Calculated properties

| Formula | Symmetry | System | Method | Result |
|---|---|---|---|---|
| HfTiSnS6 | Cm | - | TM | directional harmonic mean hole mass ⟨1/m_h*⟩⁻¹ 0.920 m_e |
| NaBeAs | P63/mmc | +1% biaxial strain in the (10-10) plane | HSE12s | calculated energy band gap 1.93 eV |